| Formula | Space group | Case | Theory | Remark | Result |
|---|---|---|---|---|---|
| tetragonal ScPdLiAl | I-4m2 | - | DFT-PBEsol | - | second-order elastic constant C44 63.30 GPa; Poisson's ratio (Voigt–Reuss–Hill average) 0.286; isotropic aggregate VP 5.756 km s⁻¹; speed of sound (shear waves, polycrystal) 3.150 km s⁻¹; ΘD (elastic) 417.9 K |
| BaInTe2F | P4/mmm | - | PET-MAD-S 1.6 (machine-learned potential) | - | second-order elastic constant C44 21.04 GPa; Poisson's ratio (Voigt–Reuss–Hill average) 0.269; isotropic aggregate VP 3.763 km s⁻¹; speed of sound (shear waves, polycrystal) 2.117 km s⁻¹; ΘD (elastic) 226.2 K |
| hexagonal Co4PdCu | P-6 | - | EAM (force field) | - | second-order elastic constant C44 50.42 GPa; Poisson's ratio (Voigt–Reuss–Hill average) 0.352; isotropic aggregate VP 5.019 km s⁻¹; speed of sound (shear waves, polycrystal) 2.398 km s⁻¹; ΘD (elastic) 351.5 K |
| Ta3Rh3Cu4 | P3m1 | - | MACE-MPA-0 (machine-learned potential) | - | second-order elastic constant C44 40.16 GPa; Poisson's ratio (Voigt–Reuss–Hill average) 0.361; isotropic aggregate VP 4.253 km s⁻¹; speed of sound (shear waves, polycrystal) 1.984 km s⁻¹; ΘD (elastic) 271.7 K |
| trigonal Ba3CoV2O9 | P-3m1 | - | PET-OMat-S (machine-learned potential) | - | second-order elastic constant C44 55.78 GPa; Poisson's ratio (Voigt–Reuss–Hill average) 0.273; isotropic aggregate VP 5.994 km s⁻¹; speed of sound (shear waves, polycrystal) 3.351 km s⁻¹; ΘD (elastic) 471.7 K |
| rhombohedral MgHg3S2Se2 | R3m | using the MgCd3S2Se2 cell parameters | DFT-PBEsol | - | second-order elastic constant C44 12.31 GPa; Poisson's ratio (Voigt–Reuss–Hill average) 0.390; isotropic aggregate VP 3.390 km s⁻¹; speed of sound (shear waves, polycrystal) 1.439 km s⁻¹; ΘD (elastic) 163.7 K |
| rhombohedral Hg4Mg3Se2Te5 | R3m | - | PET-OMAD-S (machine-learned potential) | - | second-order elastic constant C44 8.67 GPa; Poisson's ratio (Voigt–Reuss–Hill average) 0.381; isotropic aggregate VP 2.942 km s⁻¹; speed of sound (shear waves, polycrystal) 1.291 km s⁻¹; ΘD (elastic) 136.4 K |
| tetragonal Cu7Pb | I4/mmm | using the Fe7Pb cell parameters | DFT-PBEsol | doubtful: a control may not isolate what it is meant to, or may not be quite as described | second-order elastic constant C44 42.81 GPa |